First-principles data

D019 Cd<sub>3</sub>Mg [P6<sub>3</sub>/mmc] by r²SCAN → reflectance at 450 nm 88 %, reflectance at 550 nm 87 %, reflectance at 633 nm 85 %, reflectance at 650 nm 85 %
Ca3YAl8 [P3m1] by r²SCAN → reflectance at 450 nm 57 %, reflectance at 550 nm 57 %, reflectance at 633 nm 56 %, reflectance at 650 nm 56 %